Calculated properties

Calculations on the (Sn_{Hf}–V_{O}) defect complex in monoclinic hafnium(IV) oxide [P21/c] (O site, CN = 3 (Hf), d_avg = 2.08 Å, M = 1 μB (q = +1), 0 μB (q = 0)) with r2SCAN (remark: one charge is never the lowest (negative U); such values missed their lab check) yield an emission bandwidth at 0 K for electron capture by a center of charge +1 of 0.47 eV. Calculations on the (As_{Si}–C_{Si}) defect complex in quartz (silicon(IV) oxide) [P3221] (charge +1, atom: As with 4 O at 1.62 to 1.72 Å, part of the defect) with HSE06 ΔSCF on r2SCAN geometries (remark: such values missed their lab check) yield an As 3d BE shift referenced to the arsenic-on-silicon defect with charge +1 of -1.59 eV.